aluminium nitride, v_{N}–Y_{Al} center, in the q = +3 charge state
functional: DFT (r2SCAN)
remark: such values missed their lab check, which had only other elements
Al 2p ΔBE (initial state, defective minus perfect crystal, 2-atom average at 2.8 Å from the defect center): 2.12 eV
initial-state chemical shift of the aluminum 2p binding energy for one atom 3.0 Å from the centre of the defect, referenced to the perfect lattice: 1.75 eV
Al 2p ΔBE (initial state, defective minus perfect crystal, 2-atom average at 3.3 Å from the defect center): 1.10 eV

alpha-Al2O3 (R-3c), Y on Al's site next to Zr on Al's site, charge +1
functional: DFT (r2SCAN)
remark: such values missed their lab check, which had only other elements
Al 2p ΔBE (initial state, defective minus perfect crystal, 2-atom average at 2.9 Å from the defect center): 0.34 eV
Al 2p ΔBE (initial state, defective minus perfect crystal, 3-atom average at 3.0 Å from the defect center): 0.44 eV

aluminium arsenide, H_{i}–C_{As} center, in the q = 0 charge state
functional: DFT (r2SCAN)
remark: such values missed their lab check, which had only other elements; one k-point can split like atoms by about 0.3 eV
Al 2p ΔBE (initial state, defective minus perfect crystal, 3-atom average at 2.2 Å from the defect center): -0.19 eV
initial-state chemical shift of the aluminum 2p binding energy for one atom 2.7 Å from the centre of the defect, referenced to the perfect lattice: 0.71 eV